Calculated properties

Co4FeZr [F-43m, #216], -3.6% (001) biaxial strain, out-of-plane dimension fixed / EAM (force field) / energy relative to the unstrained cell: 46.46 meV/atom / mean in-plane stress, positive in tension: -17.85 GPa
orthorhombic tridymite (SiO2) [C2221], +0.8% biaxial strain in the (010) plane / non-SCC DFTB (tight binding) / energy relative to the unstrained cell: 0.145 meV/atom / mean in-plane stress, positive in tension: 0.206 GPa
CuGeSiP3 [Cm], -2.25% biaxial strain in the (100) plane, other dimensions held / PET-OMat-S (machine-learned potential) / energy relative to the unstrained cell: 12.63 meV/atom / mean in-plane stress, positive in tension: -4.959 GPa
Zn2La [Imma, #74], +1.5% equibiaxial strain in (010) / PET-MAD-S 1.6 (machine-learned potential) / energy relative to the unstrained cell: 2.210 meV/atom / mean in-plane stress, positive in tension: 1.058 GPa
NbLu2LiO6 [P21/c, #14], -1.6% equibiaxial strain in (010) / GGA-PBEsol / energy relative to the unstrained cell: 2.968 meV/atom / mean in-plane stress, positive in tension: -2.650 GPa
Al3Mo2 [I4/mmm, #139], -2.4% equibiaxial strain in (001) / r²SCAN (remark: doubtful) / energy relative to the unstrained cell: 13.04 meV/atom
InScK2O4 [P-6m2, #187], +1% equibiaxial strain in (0001) / GGA-PBEsol / energy relative to the unstrained cell: 1.956 meV/atom / mean in-plane stress, positive in tension: 2.467 GPa
ordered Al0.625Ga0.375N [C222, #21], [100] axis strained uniaxially by +0.75% / r²SCAN / energy relative to the unstrained cell: 0.709 meV/atom / uniaxial stress, positive in tension: 3.683 GPa